HSE06 run on carbon in Fd-3m, Ag_{C}, charge 0, spin 3/2, about Td symmetry, nucleus: C with 3 C at 1.49 Å and 1 Ag at 1.90 Å, 1.9 Å from the atom with the most spin, mean of 4 alike finished: A(¹³C) principal value (smallest in magnitude) = 2.71 MHz, principal ¹³C hyperfine coupling constant of intermediate magnitude = 2.71 MHz, A(¹³C) principal value (largest in magnitude) = 53.5 MHz, core contribution to A_iso(¹³C) = -21.0 MHz
HSE06 run on 4H-SiC in P63mc, Sc on Si's site next to a vacancy of C, 4H polytype, charge 0, spin 1/2, on the hexagonal site of C and the quasi-cubic site of Si, about Cs symmetry, nucleus: C with 4 Si at 1.87 to 1.90 Å, 4.9 Å from the atom with the most spin, mean of 2 alike finished: A(¹³C) principal value (smallest in magnitude) = 16.5 MHz, principal ¹³C hyperfine coupling constant of intermediate magnitude = 16.6 MHz, A(¹³C) principal value (largest in magnitude) = 25.1 MHz, core contribution to A_iso(¹³C) = -2.47 MHz